Simulation summary

[GGA-PBEsol] ScCu2InO4 (space group P-3m1) (remark: doubtful): c-axis component of the lattice thermal conductivity tensor at 300 K = 19.36 W/(m K)